Simulation summary

crystal & space group & functional & result \\
\hline
C2H4N6O2 & C2/c & r²SCAN+rVV10 & N 2p electron count per atom (filled states) 3.2; centroid of the occupied N 2p PDOS (E_VBM = 0) -5.65 eV \\
Cr5InS8 & P1 & r²SCAN shifted to the HSE06 gap & static refractive index n(0) 3.23; optical dielectric constant 10.4; refractive index at 589 nm 4.09; zero-frequency electronic birefringence Δn(0) 0.250; birefringence Δn at 589 nm 0.246; E_onset (direct absorption, α = 1/μm) 1.78 eV \\